Calculated properties

Mg-Au-Ag compound Mg2Au2Ag3 (space group C2/m), (100)-oriented surface, 8.8 Å thin film by DFT (PBEsol) -> γ_surf 1.21 J m-2
InAl2BAs4 (space group R3m), (11-20) surface, 3.9 Å film by HSE12 (remark: doubtful: it includes the strain energy of another functional's geometry) -> γ_surf 0.39 J m-2
Cr-Al compound Cr5Al (space group P4/mmm), (101)-oriented surface, 5.5 Å thin film by DFT (PBEsol) (remark: doubtful) -> γ_surf 3.21 J m-2
Ti2Pd2GaSb (titanium palladium gallium antimonide) (space group I-42d), (110)-oriented surface, 8.5 Å thin film by N12 -> γ_surf 1.62 J m-2
Ni-Cu-In compound Ni2CuIn2 (space group P-3m1), (10-10)-oriented surface, 7.1 Å thin film by SevenNet-0 (machine-learned potential) -> γ_surf 1.34 J m-2
CaScSe2 (calcium scandium selenide) (space group P4/nmm), (100)-oriented surface, 9.9 Å thin film by vdW-DF3-opt2 (remark: doubtful: it includes the strain energy of another functional's geometry) -> γ_surf 0.95 J m-2
Sr-Pd-In compound SrPd2In (space group P63/mmc), (10-10)-oriented surface, 11.9 Å thin film by HISS (remark: doubtful: it includes the strain energy of another functional's geometry) -> γ_surf 1.09 J m-2
Rh-Pt-Ni-Ga compound RhPtNiGa (space group F-43m), (110)-oriented surface, 4.2 Å thin film by PET-OMat-S (machine-learned potential) -> γ_surf 1.47 J m-2
Ga5As4Sb (space group I-4m2), (100)-oriented surface, 6.1 Å thin film by HSE06 hybrid DFT -> γ_surf 0.66 J m-2
AlGeO3 (space group P-31m), (11-20)-oriented surface, 4.8 Å thin film by DFT (PBEsol) -> γ_surf 1.50 J m-2
Au4Si (gold silicide) (space group C2221), (001)-oriented surface, 7.8 Å thin film by HSE12s (remark: doubtful: it includes the strain energy of another functional's geometry) -> γ_surf 0.88 J m-2
YTaN2O (space group Pnma), (001) surface, 11.0 Å film by r²SCAN+rVV10 (remark: doubtful: it includes the strain energy of another functional's geometry) -> γ_surf 2.04 J m-2